Computed values

Calculations on a 5-layer stack of WS2 in AbA BcB CaC AbA BaB stacking (sites lettered from the bottom, anions in capitals) with DFT (LDA) (remark: not checked against measurements; the LDA lacks long-range dispersion) yield an interlayer adhesion energy per interface of 12.25 meV Å⁻².